Mo2ZrScC4 (P-3m1) | anisotropic Eliashberg theory in r2SCAN | Tc within anisotropic Migdal-Eliashberg theory at the r2SCAN level 15.5 K
BeCoNb4 (P4/mcc) | anisotropic Eliashberg theory in r2SCAN | Tc within anisotropic Migdal-Eliashberg theory at the r2SCAN level 11.6 K
BiRh3H (Pm-3m) | anisotropic Eliashberg theory in r2SCAN | Tc within anisotropic Migdal-Eliashberg theory at the r2SCAN level 0.8 K
TaInS2 (P-6m2) | anisotropic Eliashberg theory in r2SCAN | Tc within anisotropic Migdal-Eliashberg theory at the r2SCAN level 1.6 K
IrMg2H6 (Fm-3m) | anisotropic Eliashberg theory in r2SCAN | Tc within anisotropic Migdal-Eliashberg theory at the r2SCAN level 110.9 K
BeZrSi (P63/mmc) | anisotropic Eliashberg theory in r2SCAN | Tc within anisotropic Migdal-Eliashberg theory at the r2SCAN level 0.0 K
Pd2AgAu (I4/mmm) | anisotropic Eliashberg theory in r2SCAN | Tc within anisotropic Migdal-Eliashberg theory at the r2SCAN level 0.0 K
Hg2YCa (Fm-3m) | anisotropic Eliashberg theory in r2SCAN | Tc within anisotropic Migdal-Eliashberg theory at the r2SCAN level 0.2 K
PdLi2H3 (Immm) | anisotropic Eliashberg theory in r2SCAN | Tc within anisotropic Migdal-Eliashberg theory at the r2SCAN level 20.0 K